Computed values

ZnHg3Y4 in P4/mmm, at 8 GPa by DFT-HSE06 → calculated energy gap 0.00 eV
SrCaI4 in P2/m, -1% biaxial strain in the (100) plane by HISS+SOC → calculated energy gap 4.75 eV
Zn2SSe in Pmc21 by PBEsol+U → calculated energy gap 1.72 eV
Al3Cu2 in P-3m1 by OFR2 → calculated energy gap 0.00 eV
NaNCO in R3m, at 5 GPa by r2SCAN+rVV10 → calculated energy gap 5.08 eV
AlGaB2Sb4 in Pmm2 by PBE0+SOC → calculated energy gap 0.99 eV
rhombohedral indium(II) selenide by HSE06+D3(BJ) → calculated energy gap 1.16 eV; vs measured: band gap = 1.32 eV (rhombohedral, indirect)
MgScTiCSn in Pmmm by DFT-HSE06 → calculated energy gap 0.00 eV
Ge2As2Te5 in P-3m1, -2.4% biaxial (10-10) strain at constant perpendicular cell length by HLE16 → calculated energy gap 0.22 eV
PCl2Br in P1 by rVV10 → calculated energy gap 2.26 eV
Zr4In2BN in P-3m1 by DFT-r2SCAN → calculated energy gap 0.00 eV
InLa2SrN in P4/mmm by DFT-HSE06 → calculated energy gap 0.00 eV